First-principles data

At the ωB97M(2)//PBE0-D3(BJ) level, the gas-phase reaction SiH3(NHEt) → SiH2 + EtNH2 (remark: not checked against measurements) shows a reaction enthalpy at 298 K of 275.5 kJ/mol.
According to r²SCAN-D4//ωB97X-D3(BJ), the gas-phase ligand exchange HfF4 + Al(C2H5)3 → Hf(C2H5)F3 + Al(C2H5)2F (remark: not checked against measurements) has a reaction enthalpy at 298 K of 13.1 kJ/mol.
According to PBE0-D3(BJ), the gas-phase reaction Al(Me-amd)Cl2 → Al(CH3NC(CH3)NCH2)Cl2 + H (Me-amd: N,N'-dimethylacetamidinate) (remark: not checked against measurements) has a reaction enthalpy at 298 K of 354.0 kJ/mol and a reaction entropy at 298 K and 1 bar of 104 J/(mol K).
At the ωB97M-V//ωB97X-D3(BJ) level, the gas-phase reaction Mo(CO)5 + Si(NH2)4 → MoH(NHSi(NH2)3)(CO)5 (second reactant: a molecular model of an amino group; surface modeled: silicon nitride) (remark: not checked against measurements; the pair has a much lower bound form, so the molecule may stay on the site instead; the product's new H bridges the metal and a ligand's carbon) shows a reaction enthalpy at 298 K of 54.7 kJ/mol, a Gibbs energy of reaction at 100 °C and 1 bar of 116.4 kJ/mol, a Gibbs energy of reaction at 200 °C and 1 bar of 133.8 kJ/mol, a Gibbs energy of reaction at 300 °C and 1 bar of 151.1 kJ/mol and a Gibbs energy of reaction at 400 °C and 1 bar of 168.3 kJ/mol.
According to PBE0-D3(BJ), the gas-phase reaction Mo(EtCp)2H2 + NH3 → Mo(EtCp)H2(NH2) + EtCpH (remark: not checked against measurements) has a reaction enthalpy at 298 K of 219.2 kJ/mol and a reaction entropy at 298 K and 1 bar of 71 J/(mol K).
According to PW6B95-D3(BJ)//ωB97X-D3(BJ), the homogeneous gas reaction in which NbI5 and SiH2Cl2 swap ligands to yield NbClI4 and SiH2ClI (remark: not checked against measurements) has a reaction enthalpy at 298 K of 12.5 kJ/mol.
According to r²SCAN-D4//ωB97X-D3(BJ), the gas-phase reaction HfCpCl3 + Si(NH2)4 → Hf(NHSi(NH2)3)CpCl2 + HCl (second reactant: a molecular model of an amino group; surface modeled: silicon nitride) (remark: not checked against measurements; the pair has a much lower bound form, so the molecule may stay on the site instead; the new group bends back onto the metal, which a surface may not allow) has a reaction enthalpy at 298 K of 28.6 kJ/mol.
According to PBE0-D3(BJ), the gas-phase reaction Mn(EtCp)2 + NH3 → Mn(EtCp)(NH2) + EtCpH (remark: not checked against measurements; the functionals disagree widely; a ground state's spin is unsure) has a reaction enthalpy at 298 K of 50.5 kJ/mol and a reaction entropy at 298 K and 1 bar of 105 J/(mol K).
According to optB88-vdW//PBE0-D3(BJ), the gas-phase reaction Al(CH3CH(CH2)CH3)2(EtCp) → Al(CH3CH(CH2)CH3)(EtCp)(CH3) + CH3CHCH2 (remark: not checked against measurements) has a reaction enthalpy at 298 K of 75.4 kJ/mol.
At the r²SCAN-D4//PBE0-D3(BJ) level, the gas-phase reaction BH2OCH(CH2N(CH3)2)(CH3) → BH2OCHCH2N(CH3)2 + CH3 (remark: not checked against measurements) shows a reaction enthalpy at 298 K of 310.9 kJ/mol.
According to r²SCAN-D4//PBE0-D3(BJ), the gas-phase reaction ZnMe(nPr) → ZnHMe + propene (remark: not checked against measurements) has a reaction enthalpy at 298 K of 95.3 kJ/mol.
At the CCSD(T)//ωB97X-D3(BJ) level, the gas-phase reaction Si(CH3)3(OCH3) + SiF(OSiH3)3 → SiF(CH3)3 + Si(OCH3)(OSiH3)3 (second reactant: a molecular model of a fluoride; surface modeled: silica) (remark: not checked against measurements) shows a reaction enthalpy at 298 K of -11.4 kJ/mol.
According to CCSD(T)//PBE0-D3(BJ), the gas-phase reaction HfCl4 + H2S → HfCl3(SH) + HCl (remark: not checked against measurements) has a reaction enthalpy at 298 K of 66.1 kJ/mol.
According to ωB97M-V//ωB97X-D3(BJ), the gas-phase reaction Al(CH3CH(CH3)O)(CH3)2 + SiH(OSiH3)3 → Al(Si(OSiH3)3)(CH3CH(CH3)O)(CH3) + CH4 (second reactant: a molecular model of a hydride; surface modeled: silica) (remark: not checked against measurements) has a reaction enthalpy at 298 K of 11.5 kJ/mol, a Gibbs energy of reaction at 100 °C and 1 bar of 35.4 kJ/mol, a Gibbs energy of reaction at 200 °C and 1 bar of 42.1 kJ/mol, a Gibbs energy of reaction at 300 °C and 1 bar of 48.8 kJ/mol and a Gibbs energy of reaction at 400 °C and 1 bar of 55.7 kJ/mol.
According to ωB97M-V//PBE0-D3(BJ), the gas-phase reaction P(vinyl)3 → PH(vinyl)2 + C2H2 (remark: not checked against measurements) has a reaction enthalpy at 298 K of 165.2 kJ/mol, a Gibbs energy of reaction at 298 K and 1 bar of 119 kJ/mol, a Gibbs energy of reaction at 500 K and 1 bar of 87 kJ/mol and a Gibbs energy of reaction at 700 K and 1 bar of 54 kJ/mol.
At the ωB97M(2)//PBE0-D3(BJ) level, the gas-phase reaction Zn(C2H5)(acac) → Zn(C2H5) + acac (acac: acetylacetonate) (remark: not checked against measurements) shows a reaction enthalpy at 298 K of 412.3 kJ/mol.
According to ωB97M-V//PBE0-D3(BJ), the gas-phase reaction TiCp2Me2 + H2 → TiCpHMe2 + CpH (remark: not checked against measurements) has a reaction enthalpy at 298 K of 160.5 kJ/mol, a Gibbs energy of reaction at 298 K and 1 bar of 131 kJ/mol, a Gibbs energy of reaction at 500 K and 1 bar of 113 kJ/mol and a Gibbs energy of reaction at 700 K and 1 bar of 96 kJ/mol.
According to r²SCAN-D4//ωB97X-D3(BJ), the gas-phase oxidative addition Rh(MeCp) + Si2H6 → Rh(MeCp)(SiH3)2 (remark: the same calculation in ωB97M-V missed its lab check on transition metals' reaction enthalpies) has a reaction enthalpy at 298 K of -255.0 kJ/mol.
At the r²SCAN-D4//ωB97X-D3(BJ) level, the gas-phase oxidative addition Ru(CH3)Cp(CO) + HI → RuH(CH3)CpI(CO) (remark: the same calculation in ωB97M-V missed its lab check on transition metals' reaction enthalpies) shows a reaction enthalpy at 298 K of -150.6 kJ/mol.
At the ωB97M(2)//PBE0-D3(BJ) level, the gas-phase reaction MoHCp(CO)3 → MoHCp(CO)2 + CO (remark: the same calculation in ωB97M-V missed its lab check; a ground state's spin is unsure) shows a reaction enthalpy at 298 K of 216.4 kJ/mol.
At the ωB97M-V//ωB97X-D3(BJ) level, the Ir(CO)4 + H2O abstraction channel of the gas-phase IrH(CO)4 + OH reaction (remark: this method missed its lab check on transition metals' reaction enthalpies; strong spin-orbit coupling is left out) shows a reaction enthalpy at 298 K of -177.0 kJ/mol, a Gibbs energy of reaction at 100 °C and 1 bar of -178.6 kJ/mol, a Gibbs energy of reaction at 200 °C and 1 bar of -178.9 kJ/mol, a Gibbs energy of reaction at 300 °C and 1 bar of -179.0 kJ/mol and a Gibbs energy of reaction at 400 °C and 1 bar of -179.1 kJ/mol.
At the CCSD(T)//PBE0-D3(BJ) level, the gas-phase reaction Al(CH3CH(CH2)CH3)2(acac) → Al(CH3CH(CH2)CH3)(acac)(CH3) + CH3CHCH2 (acac: acetylacetonate) (remark: not checked against measurements) shows a reaction enthalpy at 298 K of 78.2 kJ/mol.
According to PBE0-D3(BJ)//ωB97X-D3(BJ), the silyl-transfer reaction NbBr5 + SiH4 → Nb(SiH3)Br4 + HBr in the gas phase (remark: not checked against measurements) has a reaction enthalpy at 298 K of 83.5 kJ/mol.
At the ωB97M-V//PBE0-D3(BJ) level, the gas-phase reaction Ca(OiPr)2 → Ca(OH)(OiPr) + propene (remark: not checked against measurements) shows a reaction enthalpy at 298 K of 59.6 kJ/mol, a Gibbs energy of reaction at 298 K and 1 bar of 9 kJ/mol, a Gibbs energy of reaction at 500 K and 1 bar of -27 kJ/mol and a Gibbs energy of reaction at 700 K and 1 bar of -64 kJ/mol.